SiO2 (nitrided) on SiC (4H polytype, (11-20) plane), Si atom (bonded to 4 C at 1.88 to 1.94 Å; 3.4 Å from the defect's centre; 3.7 Å into the 4H-SiC from the interface) at interstitial H (charge +1; 3.3 Å into the 4H-SiC from the interface) in a stack / HSE06 ΔSCF (remark: atoms' shifts narrowly missed their lab check; one small model of the interface; the frozen core made Si's shifts 12% too large in test molecules) / Si 2p BE shift (reference: mean peak position inside defect-free 4H-SiC): 0.67 eV
Si4O5N2-on-silicon system with (001) substrate orientation, Si atom (bonded to 1 H at 1.47 Å, 2 O at 1.61 to 1.62 Å and 1 N at 1.72 Å; 1.9 Å from the defect's centre; 4.6 Å into the amorphous Si4O5N2 from the other interface) at an O vacancy (charge +1; spin moment 1 μB; 4.7 Å into the amorphous Si4O5N2 from the interface) in a stack / HSE06 ΔSCF (remark: atoms' shifts narrowly missed their lab check; one small model of the interface; the mean of any spin-split line; atoms move off their sites; a bond of the stack has broken; the frozen core made Si's shifts 12% too large in test molecules) / Si 2p core-level shift relative to the same atom in the defect-free structure: -0.72 eV
nitrided SiO2 on Si(001), Si atom (bonded to 1 O at 1.64 Å and 3 Si at 2.35 to 2.41 Å; bonded to the added O; 1.3 Å into the Si from the interface) at a Si dangling bond (backed by three Si) with added OH (charge 0; 0.1 Å into the Si from the interface) in a stack / PBEsol ΔSCF on HSE06 geometries (remark: atoms' shifts narrowly missed their lab check; one small model of the interface; the frozen core made Si's shifts 12% too large in test molecules) / Si 2p core-level shift relative to the same atom in the defect-free structure: 0.59 eV / initial-state contribution to the Si 2p core-level shift relative to the same atom without the defect: 0.47 eV / Si 2p ΔBE, final-state part (with defect minus without, same atom): 0.12 eV
m-HfO2(001)/a-SiO2 heterostructure, Si atom (bonded to 4 O at 1.62 to 1.67 Å; 5.1 Å from the defect's centre; 0.6 Å into the amorphous SiO2 from the interface) at interstitial H (charge +1; 0.6 Å into the amorphous SiO2 from the interface) in a stack / PBEsol ΔSCF on HSE06 geometries (remark: atoms' shifts narrowly missed their lab check; one small model of the interface; the frozen core made Si's shifts 12% too large in test molecules) / Si 2p core-level shift relative to the same atom in the defect-free structure: 0.27 eV / initial-state contribution to the Si 2p core-level shift relative to the same atom without the defect: 0.28 eV / Si 2p ΔBE, final-state part (with defect minus without, same atom): -0.01 eV
SiO2-covered Si3N4, Si atom (bonded to 1 O at 1.71 Å, 3 N at 1.75 to 1.81 Å and 1 Se at 2.44 Å; bonded to the added Se; 2.0 Å into the amorphous Si3N4 from the interface) at an N dangling bond (backed by two Si) with Se in place of the N (charge -2; 3.7 Å into the amorphous Si3N4 from the interface) in a stack / PBEsol ΔSCF on HSE06 geometries (remark: atoms' shifts narrowly missed their lab check; one small model of the interface; atoms move off their sites; the frozen core made Si's shifts 12% too large in test molecules) / ΔE_B(Si 2p) referenced to the average line position inside the a-Si3N4 layer without the defect: -1.47 eV / initial-state contribution to the Si 2p core-level shift relative to the mean line position inside defect-free amorphous Si3N4: -1.41 eV / final-state contribution to the Si 2p core-level shift relative to the mean line inside defect-free amorphous Si3N4: -0.06 eV